Q: What does r2SCAN give for a substitutional Te atom in Ge (germanium) (electrically neutral)?
A: The Te off-centering distance d_off is 0.00 Å.